Computed values

S_ad on the (110) face of W, 1.8 S atoms/nm², most stable site by rev-vdW-DF2 => ν_min(S) (lowest of 3 modes, fixed host) 139 1/cm, median of the three sulfur vibration frequencies in the rigid-lattice approximation 236 1/cm, wavenumber ν̃ of the highest of three localised sulfur vibrations in a static lattice 335 1/cm